- orthorhombic C₂Ge₂NbSi₃ (Amm2, orthorhombic), at 2.5 GPa: GFN1-xTB (tight binding) (remark: doubtful: it relaxed to a cell whose proportions differ from the given one's by over 8%) V/N 16.0 A^3/atom
- orthorhombic PtSi₂Ti (Pmmm, orthorhombic): PET-OMat-S (machine-learned potential) (remark: doubtful: it relaxed to a cell whose proportions differ from the given one's by over 8%) bulk modulus K 151 GPa
- VF2 (P42/mnm), +1% biaxial strain in the (001) plane, other dimensions held: MACE-MPA-0 (machine-learned potential) (remark: without LO-TO splitting) highest-frequency Γ mode without LO–TO splitting 415 cm⁻¹
- hexagonal C₃In₅N (P6₃mc, hexagonal): PET-OMat-S (machine-learned potential) minimum optical phonon frequency ω_min at the Γ point (imaginary modes negative) 31.22 cm⁻¹
- Y3MnB7 (Cmcm): PBE cell parameter a 3.433 angstrom, unit-cell parameter b 15.74 angstrom, cell length c 9.302 angstrom
- orthorhombic LiNa₅Se₆ (Amm2, orthorhombic): PBEsol V/N 23.9 A^3/atom
- tetragonal GeHf₅N₈ (I4̄, tetragonal), -2.25% biaxial strain in the (001) plane: PET-OMat-S (machine-learned potential) strain energy 5.016 meV atom⁻¹, mean in-plane stress σ∥ (positive = tensile) -1.778 GPa
- monoclinic HfMg₄O₈Sn (P2/m, monoclinic): PBE calculated direct band gap 3.348 eV